Task: estimate the GGA-PBE result for wurtzite cadmium(II) selenide [P6_3mc, no. 186] (+1% uniaxial strain along [0001]).
Answer: mean lateral strain ε_lat -0.298 %

Task: estimate the GGA-PBEsol result for Ga3AsSb2 [P3m1] (+3.6% uniaxial strain along [1-100]).
Answer: mean lateral strain ε_lat -0.835 %